H_i near the interfaces of the ZrO2/SiO2/Si(001) stack (0.7 Å into amorphous SiO2 from interface 2, the first SiO2/ZrO2 interface, bonded to 1 O at charge +1 and to 1 Zr at charge -1) was studied in HSE06 (remark: one site in one model; the H stays a proton, with its electrons on the stack's own atoms; this method missed its lab check), where its isotropic Si-29 hyperfine coupling of the atom with the most spin (charge state 0) equals -782.5 MHz.
Within HSE06, an O vacancy with added 2 H near the interface of SiO2 on Si0.75Ge0.25(001) strained to Si (depth in Si0.75Ge0.25 = 0.3 Å, relative to interface 1) (remark: one site in one model; this method missed its lab check) is found to have an isotropic Si-29 hyperfine coupling of the atom with the most spin (charge state +1) of -324.5 MHz.
interstitial H near the interface of Si3N4 on the polar faces of Al0.25Ga0.75N (defect bound to 1 N at q = +1 and to 1 Si at q = -1, located in amorphous Si3N4 5.7 Å from interface 2 with N-polar (000-1) Al0.25Ga0.75N) was studied in HSE06 (remark: one site in one model; its rebonding leaves an atom further out short of a bond; the H stays a proton, with its electrons on the stack's own atoms; this method missed its lab check), where its isotropic Si-29 hyperfine coupling of the atom with the most spin (charge state 0) equals -848.7 MHz.
Within HSE06, a Ge vacancy near the interface of pseudomorphic Si0.5Ge0.5 on Si(001) (2.1 Å into the Si0.5Ge0.5 from interface 1, at a site bonded to 4 Si) (remark: one site in one model; this method missed its lab check) is found to have an isotropic Si-29 hyperfine coupling of the atom with the most spin (charge state -1) of -389.5 MHz.
a Si vacancy with added 2 H near the interface of pseudomorphic Si0.75Ge0.25 on Si(001) (3.4 Å from interface 1 on the Si side) was studied in HSE06 (remark: one site in one model; this method missed its lab check), where its isotropic Si-29 hyperfine coupling of the atom with the most spin (charge state +1) equals -206.3 MHz.
a Si dangling bond (backed by three C) with added SH near the interface of SiO2 on the polar faces of 4H-SiC (model 3) (0.7 Å from the SiO2/4H-SiC(0001) Si-face interface (interface 1), on the 4H-SiC side) was studied in HSE06 (remark: one site in one model; its depth differs with its charge; this method missed its lab check), where its isotropic Si-29 hyperfine coupling of the atom with the most spin (charge state -1) equals -661.0 MHz.
Within HSE06, an O vacancy near the interface of HfO2/SiO2 on Si(110) (0.8 Å into the amorphous SiO2 from interface 1, the upper (110) face of Si against SiO2, at a site bonded to 2 Si) (remark: one site in one model; this method missed its lab check) is found to have an isotropic Si-29 hyperfine coupling of the atom with the most spin (charge state +1) of -246.8 MHz.